DFT results

r2SCAN+rVV10 gives a free-standing (101) slab of polar orthorhombic (Pca21) ZrO2 with 8 cation layers (polar axis c, in-plane lattice relaxed, with areas as cut, with 1 × (OH⁻ added on the positive face and H⁺ added on the negative face) per 37 Å² cell) (remark: not checked against measurements) an effective coordination number in cation layer 7 (counted from the polarization's positive face) of 6.3 and an effective coordination number in cation layer 8 (counted from the polarization's positive face) of 5.1.
PBE0-D3(BJ) predicts that the gas-phase reaction Rh(MeCp)(C2H4)2 → Rh(C2H4)2 + MeCp has a shortest Rh-C distance to the leaving ligand in the reactant of 2.196 Å, a longest Rh-C distance to the leaving ligand in the reactant of 2.263 Å, a total Wiberg-Mayer bond order to the leaving ligand of 1.09, a Bader charge on the leaving ligand in the reactant of -0.21 e and an electronic dissociation energy to unrelaxed fragments of 417 kJ/mol.
scalar-relativistic LDA predicts that an isolated pair of neutral Al and Cd atoms (lowest electronic state found, head-on collision, by centre-of-mass energy) (remark: not checked against measurements) has a distance of closest approach (at 1 eV) of 2.024 Å, a distance of closest approach (at 3 eV) of 1.840 Å, a distance of closest approach (at 10 eV) of 1.562 Å, a distance of closest approach (at 30 eV) of 1.285 Å, a distance of closest approach (at 100 eV) of 1.007 Å and a distance of closest approach (at 300 eV) of 0.772 Å.
vdW-DF2 gives EtSH adsorbed on Mo(110), with half a layer of O in threefold hollows (2×1) (coverage 0.89 per nm², reacted: split into C2H5S (on Mo) and H (on Mo), 1 S-H bond opened) (remark: not checked against measurements; other products may be lower) a reactive adsorption energy from the gas (negative if exothermic) of -1.42 eV.